Simulation summary

compound & symmetry & system & functional & remark & phonon frequency f_50 at 50% of the accumulated κph [THz] & MFP at the 50% point of the phonon thermal conductivity accumulation function [nm] \\
\hline
4H-SiC & P63mc & interstitial H, 4H polytype, charge -1, no free-carrier scattering, 1e20 defects/cm³, 300 K, relaxation-time approximation & PBEsol (partly with r2SCAN force constants) + T-matrix and Boltzmann transport & the same calculation in r2SCAN missed its lab check on dopants that give free carriers; the defect's scattering is probably a little low & 3.8 & 980 \\